TiVO<sub>4</sub> in P-42<sub>1</sub>m, (100) surface, 6.8 Å slab by DFT (PBEsol) → magnetization M 0.16 μB per atom
K<sub>2</sub>MgNiF<sub>6</sub> in P4/mmm by DFT (r2SCAN) → magnetization M 0.20 μB per atom
olivine LiFeAsO<sub>4</sub> by DFT (r2SCAN) (remark: not the ground state) → magnetization M 0.57 μB per atom
lacunar spinel V<sub>4</sub>GaS<sub>8</sub> in F-43m, (001) surface, 4.8 Å slab by DFT (r2SCAN) → magnetization M 0.38 μB per atom